Computed values

According to r2SCAN+rVV10, monoclinic potassium dioxodithiomolybdate (K$_{2}$MoO$_{2}$S$_{2}$) (C2/c) has a single-crystal elastic constant C11 of 31.3 GPa, a single-crystal elastic constant C12 of 15.6 GPa, a single-crystal elastic constant C13 of 9.9 GPa, a single-crystal elastic constant C22 of 49.0 GPa, a single-crystal elastic constant C23 of 18.8 GPa and a single-crystal elastic constant C33 of 44.5 GPa.

According to r²SCAN, cubic Ta$_{6}$FeIn (Pm$\bar{3}$) has a single-crystal elastic constant C11 of 358 GPa, a single-crystal elastic constant C12 of 98.5 GPa and a single-crystal elastic constant C44 of 65.7 GPa.